According to r²SCAN, dilute-limit Si incorporation in tetragonal tantalum arsenide (TaAs) (space group I41md) (remark: it replaces As; with a chemical potential of -0.99 eV for the replaced atom) has a solution energy relative to the elemental solute of -0.23 eV. At the HSE06 level, migration of the Fe(La)–V(La) pair in trigonal lanthanum(III) oxide (La2O3) (space group P-3m1) (hexagonal, q=-3, unpaired electrons: 5) shows an Em in the (0 0 1) plane of 1.49 eV and an energy at the top of the highest solute-atom jump of 1.22 eV. At the r²SCAN level, the (10-10) surface of ZrMn6Ge6 (space group P6/mmm) (ending in ZrMn2Ge2 over 2 Ge) shows an electron work function of 4.21 eV. At the r²SCAN level, a (0001)-oriented surface of hexagonal HfPdGa (space group P-62c) (Hf3Pd termination above Pd and, on the other side, Pd termination above 3 Ga) shows a mean surface energy γ of 2.02 J/m² and a mean tensile surface stress averaged over in-plane directions of 1.3 N/m.